crystal; system; method; remark; result
amorphous InGaZnO4 with 6.9 OH per nm²; "band of the skeletal bend at OH bonded to Ga and In (mixed with the skeletal bend at C bonded to three C and N; In-O stretch of OH bonded to Ga and In; one mode per cell) at the reacting site before the step O-SiH2(NHtBu)* + H2O → O-SiH2(OH)* + tBuNH2 (earlier: SiH2(NHtBu)2 binds at O-H and loses NHtBu as tBuNH2), 1.2 nm² cell"; DFT (PBEsol); "not checked against measurements; one small patch, and a learned potential made the glass; less sure, as it couples to atoms that were held; rough, from few k-points"; I_IR per cell (in-plane, x + y) 14 km/mol
H/Si(001)-(2×1); band of the Si-H stretch of SiH bonded to three Si (one mode per cell) at the reacting site before the step H* + H* → H2(g) (at neighbouring atoms of two dimers in one row (Si-H and Sn-H)), supercell cross-section 2.4 nm²; rev-vdW-DF2; not checked against measurements; integrated IR absorption intensity per cell, polarised along the surface normal 13 km/mol
α-cristobalite SiO2(101) surface with 4.9 single silanol groups per nm²; "band of the Si-O stretch of O bonded to Al and Si (mixed with the bend of OH bonded to Al and Si; one mode per cell) at the reacting site after the step O-SiMe3* + AlMe2(OiPr) → O-AlMe(OiPr)* + SiMe4 (earlier: SiMe3(NMe2) binds at O-H and loses NMe2 as HNMe2), supercell cross-section 1.6 nm²"; rev-vdW-DF2; "not checked against measurements; the product may have lower forms"; integrated IR absorption intensity per cell, polarised along the surface normal 130 km/mol
hydroxylated (-111) face of monoclinic-phase HfO2 with singly coordinated OH at 2.3 nm⁻² and bridging OH at 2.3 nm⁻²; "band of the bend of OH bonded to two Hf (the 2nd highest in wavenumber of 3 such; one mode per cell) at the reacting site before the step O-H* + O-HfCl3* → (O)2HfCl2* + HCl (earlier: HfCl4 binds at O-H and loses Cl as HCl), supercell cross-section 1.3 nm²"; rev-vdW-DF2; not checked against measurements; integrated IR absorption intensity per cell, polarised along the surface normal 14 km/mol
bare Ir(111); "band of the symmetric C-H stretch of CH3 bonded to C (the lower in wavenumber of 2 such; one mode per cell) at the reacting site before the step ZnEt* → Zn* + Et* (earlier: ZnEt2 dissociates at its bond to Et), 1.0 nm² cell"; rev-vdW-DF2; not checked against measurements; integrated IR absorption intensity per cell, polarised along the surface normal 0.2 km/mol
(2×2)-O/Ru(0001), 0.25 ML in hcp hollow sites; "band of the symmetric Ru-O stretch of O bonded to three Ru and Ti (the higher in wavenumber of 2 such; one mode per cell) at the reacting site after the step TiCl4 → TiCl3* + Cl*, supercell cross-section 1.0 nm²"; r2SCAN+rVV10; "not checked against measurements; the product may have lower forms"; integrated IR absorption intensity per cell, polarised along the surface normal 4.8 km/mol
La2O3(0001) (hexagonal, hydroxylated, 10.0 OH/nm²); "band of the bend of OH bonded to three La (the highest in wavenumber of 3 such; one mode per cell) at the reacting site after the step O-H* + HfCl4 → O-HfCl3* + HCl, supercell cross-section 1.2 nm²"; DFT (PBEsol); "not checked against measurements; one of several forms of this termination; the product may have lower forms; rough, from few k-points"; I_IR per cell (in-plane, x + y) 140 km/mol
β-Si3N4(0001) with 6.0 NH2 and 6.0 NH per nm²; "band of the wag of NH2 bonded to Hf and Si (the 2nd highest in wavenumber of 3 such; one mode per cell) at the reacting site after the step N-H* + HfCl4 → N-HfCl3* + HCl, 1.5 nm² cell"; DFT (PBEsol); "not checked against measurements; the product may have lower forms"; integrated IR absorption intensity per cell, polarised along the surface normal 2.4 km/mol
clean Cu(111) surface; "band of the N-C stretch of C bonded to two C and N (mixed with the C-C stretch of CH bonded to two C; one mode per cell) at the reacting site after the step aniline → NHPh* + H* (aniline dissociates at a bond to H), supercell cross-section 0.9 nm²"; DFT (PBEsol); "not checked against measurements; the product may have lower forms"; integrated IR absorption intensity per cell, polarised along the surface normal 1.7 km/mol
hydroxylated MgO(111), with 13.1 bridging OH per nm²; "band of the bend of OH bonded to three Mg (the highest in wavenumber of 4 such; one mode per cell) at the reacting site after the step O-H* + Hf(NMe2)4 → O-Hf(NMe2)3* + HNMe2, 0.9 nm² cell"; DFT (PBEsol); "not checked against measurements; the product may have lower forms"; integrated IR absorption intensity per cell, polarised along the surface normal 9.7 km/mol
clean Al(111) surface; "band of the Mo-F stretch of F bonded to Mo (mixed with the Al-F stretch of F bonded to Al and Mo; one mode per cell) at the reacting site after the step MoF6 → MoF5* + F*, supercell cross-section 1.1 nm²"; r2SCAN+rVV10; "not checked against measurements; the product may have lower forms"; integrated IR absorption intensity per cell, polarised along the surface normal 160 km/mol
clean Rh(111) surface; band of the antisymmetric Ti-Cl stretch of Cl bonded to Rh and Ti (one mode per cell) at the reacting site before the step TiCl3* → TiCl2* + Cl* (earlier: TiCl4 dissociates at its bond to Cl), supercell cross-section 1.0 nm²; rev-vdW-DF2; not checked against measurements; integrated IR absorption intensity per cell, polarised along the surface normal 0.0 km/mol
clean Co(0001) surface; "band of the bend of CH bonded to two C (the 2nd highest in wavenumber of 3 such; one mode per cell) at the reacting site after the step aniline → NHPh* + H* (aniline dissociates at a bond to H), supercell cross-section 0.8 nm²"; r2SCAN+rVV10; "not checked against measurements; the product may have lower forms"; integrated IR absorption intensity per cell, polarised along the surface normal 0.4 km/mol
sphalerite-type ZnS(110) with a 2:1 mix of molecular and dissociated (SH + H) H2S, totaling one molecule per surface Zn; band of the S-H stretch of weakly hydrogen-bonded SH bonded to three Zn (one mode per cell) at the reacting site after the step S-H* + HfCl4 → S-HfCl3* + HCl, supercell cross-section 1.2 nm²; r2SCAN+rVV10; "not checked against measurements; the product may have lower forms"; integrated IR absorption intensity per cell, polarised along the surface normal 24 km/mol
H-passivated Si0.5Ge0.5(100)-2×1 surface with one H atom per dimer atom; band of the wag of CH2 bonded to C and N (3 modes per cell) at the reacting site after the step Si-H* + Hf(NEtMe)4 → Si-Hf(NEtMe)3* + HNEtMe, supercell cross-section 1.2 nm²; r2SCAN+rVV10; "not checked against measurements; one random arrangement of the alloy; the product may have lower forms"; integrated IR absorption intensity per cell, polarised along the surface normal 6.3 km/mol
Ge(100)-(2×1):H with one H bonded to each Ge of every dimer; band of the twist of CH2 bonded to C and N (3 modes per cell) at the reacting site after the step Ge-H* + Hf(NEtMe)4 → Ge-Hf(NEtMe)3* + HNEtMe, supercell cross-section 1.3 nm²; DFT (PBEsol); "not checked against measurements; the product may have lower forms"; integrated IR absorption intensity per cell, polarised along the surface normal 0.6 km/mol
m-ZrO2(-111) surface without adsorbates; band of the Hf-Cl stretch of Cl bonded to Hf (one mode per cell) at the reacting site after the step HfCl3* → HfCl2* + Cl* (earlier: HfCl4 dissociates at its bond to Cl), supercell cross-section 1.3 nm²; DFT (PBEsol); "not checked against measurements; the product may have lower forms; less sure, as it couples to atoms that were held"; integrated IR absorption intensity per cell, polarised along the surface normal 7.5 km/mol
hydroxylated α-Al2O3(0001) slab bearing 15.3 bridging OH per square nanometer of surface; "band of the bend of OH bonded to two Al (the lower in wavenumber of 2 such; 2 modes per cell) at the reacting site before the step O-H* + Ru(EtCp)2 → O-Ru(EtCp)* + EtCpH, supercell cross-section 1.4 nm²"; rev-vdW-DF2; "not checked against measurements; less sure, as it couples to atoms that were held"; integrated IR absorption intensity per cell, polarised along the surface normal 3.3 km/mol
clean Mo(110) surface; band of the umbrella of CH3 bonded to three Mo (one mode per cell) at the reacting site after the step Pt(MeCp)Me3 → Pt(MeCp)Me2* + Me*, supercell cross-section 1.1 nm²; rev-vdW-DF2; "not checked against measurements; other bonds also changed, which the equation doesn't show; the product may have lower forms"; integrated IR absorption intensity per cell, polarised along the surface normal 5.3 km/mol